{"compound": "bare (0001) face of ruthenium", "system": "(2,4-dimethylpentadienyl)(ethylcyclopentadienyl)ruthenium adsorbed on a full inhibitor layer of 3-hexyne (bound by hexyne → C6H9* + ½ H2; 3.2 per nm²), cell footprint 1.57 nm²", "method": "rev-vdW-DF2//r2SCAN+rVV10", "remark": "not checked against measurements", "adsorption energy for molecular (undissociated) adsorption, negative if favorable [eV]": -0.61}
{"compound": "Si(100)-(2×1), with one H on each dimer atom", "system": "band of the Ru-C stretch of CH bonded to two C and Ru (the higher in wavenumber of 2 such; one mode per cell) at the reacting site after the step Si-H* + RuCp2 → Si-Ru(C5H5)* + CpH, 1.2 nm² cell", "method": "DFT-PBEsol", "remark": "the product may have lower forms", "average length of the bonds undergoing the stretching vibration [angstrom]": 2.143}
{"compound": "amorphous Ga-Zn mixed oxide with a molar Ga-to-Zn ratio of 1:1", "system": "O vacancy (charge +1; the missing O was bonded to 3 Ga; nearest metals Ga at 1.9 Å, Ga at 2.3 Å, Zn at 2.8 Å, Ga at 3.0 Å and Zn at 3.4 Å)", "method": "LAK on r2SCAN geometries", "remark": "not checked against measurements; a learned potential made the glass; this form is never the stable one in HSE06", "standard deviation of the complete electron paramagnetic resonance line shape from hyperfine coupling to indium, gallium and hydrogen nuclei [mT]": 115.4, "overall ESR hyperfine broadening from In, Ga and H nuclei (standard deviation σ, single dominant nucleus excluded) [mT]": 5.1, "spin-density participation ratio normalised to a cell of about 160 atoms": 0.027}
{"compound": "bixbyite diindium trioxide", "space_group": "Ia3̄", "system": "Rh_In center, site 8a, first coordination shell 6 × O, average site–O distance 2.18 Å", "method": "r2SCAN with HSE06 band edges", "remark": "less sure for a partly filled d or f shell; the carriers may be the host's own; a charge may not be stable; the host's gap may be too narrow", "(3+/2+) thermodynamic transition level above the valence band edge [eV]": 0.32, "(3+/2+) thermodynamic transition level below the conduction band edge [eV]": 2.29}